Computed values

At the RPBE level, Ti₃CoSi₄ (Pmmm) (under 16 GPa) shows a density of states within about 0.2 eV of the Fermi level of 0.763 states/eV per atom, a spin polarisation near the Fermi level of -18.92 % and a largest spin moment on one atom of 0.657 μB.
At the GGA-PBE level, HfNb₂VC₄ (R3m) ((0001) in-plane biaxial strain of -1%) shows a density of states within about 0.2 eV of the Fermi level of 0.397 states/eV per atom, an energy relative to the unstrained cell of 3.989 meV/atom and a mean in-plane stress, positive in tension of -5.865 GPa.
According to r²SCAN, IrCu₃ (R-3m) has a density of states within about 0.2 eV of the Fermi level of 0.574 states/eV per atom and a mean Fermi velocity of 4.759 10⁵ m/s.
At the GGA-PBEsol level, PdS (P63/mmc) shows a density of states within about 0.2 eV of the Fermi level of 0.493 states/eV per atom and a mean Fermi velocity of 3.797 10⁵ m/s.
At the r²SCAN level, Li₂Pb (Fd-3m) shows a density of states within about 0.2 eV of the Fermi level of 0.424 states/eV per atom.
According to GGA-PBE, Ca₂WReO₆ (Fm-3m) has a density of states within about 0.2 eV of the Fermi level of 0.296 states/eV per atom.
At the LAK level, KNi₂Se₂ (I4/mmm) ((001) in-plane biaxial strain of +2.4%) shows a density of states within about 0.2 eV of the Fermi level of 1.032 states/eV per atom.
At the PW91 level, BiVSe4 (P-6m2) shows a density of states within about 0.2 eV of the Fermi level of 0.528 states/eV per atom, a spin polarisation near the Fermi level of -8.41 % and a largest spin moment on one atom of 0.975 μB.